Simulation summary

According to r2SCAN meta-GGA, Co1 Re1 Sm1 (Cmcm, No. 63) (remark: 4f levels left out) has a theoretical band gap of 0.00 eV.
According to r2SCAN meta-GGA, Li1 Lu1 O2 (P3m1, No. 156) has a theoretical band gap of 4.68 eV.